Crystal  Space group  System  Functional  Calculated Eg (direct) [eV]
KBaTiBiO6  F-43m  at 12 GPa  PBE0  3.229